DFT results

Within PET-MAD-S 1.6 (machine-learned potential), intermetallic Ir₃PtAl₄ in P2/m is found to have a ΔHf of -0.92 eV atom⁻¹.
the gold tin antimonide AuSnSb in P4̄3m was studied in MS0, where its ΔHf equals -0.14 eV atom⁻¹.
Within RPA@r2SCAN, intermetallic ScPtCuSn in F4̄3m is found to have a ΔHf of -0.73 eV atom⁻¹.
Within PET-OMat-S (machine-learned potential), intermetallic LiMg₃Hf₄Co₆ in Pm is found to have a ΔHf of -0.05 eV atom⁻¹.
the potassium nickel palladium telluride K₄NiPdTe₄ in C2/m was studied in DFT-PBEsol, where its ΔHf equals -0.72 eV atom⁻¹.
Within DFT (r2SCAN), intermetallic Pd₄CuGa in C2/m is found to have a ΔHf of -0.39 eV atom⁻¹.
Within vdW-DF2, ordered MoSe₁.₂₅Te₀.₇₅ in P3m1 (remark: doubtful: it includes the strain energy of another functional's geometry) is found to have a ΔHf of -0.20 eV atom⁻¹.
Sr₂CN₂H₂ in P3̄m1 was studied in DFT-PBEsol, where its ΔHf equals -0.74 eV atom⁻¹.